* AsMg₂N₃ [Cmc2₁, no. 36]: strained cells' stresses (r2SCAN) longitudinal elastic constant cl (input to AMSET) 245 GPa
* Al₄CoPt₂ [R3̄m, no. 166]: PBEsol total magnetic moment per atom 0.00 μB per atom
* Al₈LiNi₂ [P2₁/c, no. 14]: r2SCAN formation energy -0.31 eV atom⁻¹
* CuGd₃O₆ [P1̄, no. 2], temperature: 300, grain: 50: r2SCAN+U (remark: without scattering by spins) r2SCAN+U Boltzmann-transport lattice thermal conductivity κl along the highest-κ direction at room temperature 4.12 W/(m K), r2SCAN+U BTE mean phonon thermal conductivity at room temperature neglecting phonon-isotope scattering 3.71 W/(m K), a-axis lattice thermal conductivity κ_lat at room temperature (r2SCAN+U, phonon BTE) 4.02 W/(m K), lattice contribution to the thermal conductivity along b at room temperature (Peierls–Boltzmann equation, r2SCAN with a Hubbard U correction) 3.97 W/(m K), phonon thermal conductivity in the c direction at room temperature from the BTE with r2SCAN+U force constants 3.16 W/(m K)
* B₆MnO₁₈Sr₆Y [P1̄, no. 2]: r2SCAN+U (remark: the magnetic order is undecided) largest site-resolved magnetic moment 3.40 μ_B, magnetisation μ0M 0.12 T, energy gain of the FM state over the most stable alternative spin configuration 0.0 meV per magnetic atom
* BaMgTe₂ [Pnma, no. 62], bands: hse06, direction: fastest, kelvin: 300, field: 100, length: 50, deformation: 0.5: ensemble Monte Carlo (on r2SCAN's valleys corrected by HSE06, with an input set by hand) (remark: with an input chosen by hand) peak drift velocity vp of electrons 0.67 10⁷ cm/s, E-field to attain 90% of max. electron velocity 100 kV/cm, electron peak-velocity field 130 kV/cm, percentage fall in electron velocity from its maximum on doubling the field 34 %, electron drift velocity at 100 kV/cm 0.58 10⁷ cm/s, average electron energy at 100 kV/cm 0.125 eV
* ordered Hf₀.₅Ti₀.₅O₂ [P2₁2₁2, no. 18]: HSE06 calculated min. direct gap 4.34 eV, calculated band gap in the presence of spin-orbit coupling 4.34 eV [measured: Hf0.5Ti0.5O2 (orthorhombic, Pbcn): optical gap 3.42 eV (nanostructure, nanocrystalline sputtered film, allowed indirect transition, optical transmission)]
* YFe2B2 [I4/mmm]: r2SCAN+DMFT at 600 K with a fixed double counting visible light transmittance of a 10 nm metal film (DMFT) 22 %, PM-phase bandgap Eg in the DMFT calculation of optical spectra 0.0 eV, ratio of DMFT to DFT optical spectral weight up to 0.5 eV 79 %, absorption coefficient at a wavelength of 5000 nm from dynamical mean-field theory 31.4 per μm, R(5000 nm) from DMFT 88 %, DMFT solar absorptance of a flat surface 46.1 %
* chalcopyrite As₂SiZn: Boltzmann equation in r2SCAN off-diagonal fraction κOD/κL at room temperature (BTE, r2SCAN) 1.00 %, lattice thermal conductivity anisotropy ratio κ_max/κ_min at room temperature (BTE, r2SCAN) 1.08, smallest principal value of the lattice thermal conductivity tensor at room temperature from the Boltzmann transport equation with r²SCAN 20.80 W/(m K), r2SCAN BTE mode-averaged phonon linewidth normalized by frequency at room temperature 0.50 %, average lattice thermal conductivity at room temperature (r2SCAN) 22.0 W/(m K) [measured: thermal conductivity 14 W/(m K) (298 K)]
* Gd₂O₁₅W₄ [P2₁/c, no. 14]: Boltzmann equation in r2SCAN+U (remark: without scattering by spins) ratio of κph along the most conductive direction to that along the least conductive (300 K, Boltzmann equation, r²SCAN+U) 1.53, minimum over directions of the lattice thermal conductivity κl at room temperature from Boltzmann transport using r2SCAN with a Hubbard U correction 0.78 W/(m K), orientation-averaged phonon thermal conductivity at room temperature from r²SCAN+U Boltzmann transport calculations 1.01 W/(m K)
* MgPt₂Sn₂ [Pmmn, no. 59]: r2SCAN+rVV10 total magnetic moment per atom 0.00 μB per atom
* phenacite-type Li₂MoO₄: r2SCAN (remark: without LO-TO splitting) maximum zone-center phonon frequency (no LO-TO splitting) 928 1/cm
* nevskite (BiSe): r2SCAN+rVV10 mass density 7.93 g/cc, signed distance to the hull of all other phases (positive above) 5 meV atom⁻¹, E_coh 2.97 eV atom⁻¹, DOS at the Fermi level 0.057 per eV per atom [measured: density 8.4 g/cm³ (hexagonal)]
* GeSc₅Te₄ [R3̄m, no. 166]: r2SCAN+rVV10 mean atomic volume 24.4 Å³/atom
* Mn₂Pt₉Sb [P4/mmm, no. 123]: r2SCAN G 66 GPa, E 180 GPa
* Ba2Cu7(AsO4)6 [P-1]: r2SCAN+U thermal-conductivity-weighted median phonon mean free path Λ50 at room temperature (Boltzmann transport, r2SCAN with Hubbard U) 24.6 nm, four-phonon contribution to the total scattering rate of heat-carrying phonons at room temperature (BTE, r2SCAN+U) 16.3 %, κL/κL,bulk for 50 nm grains at room temperature (r2SCAN+U) 71.6 %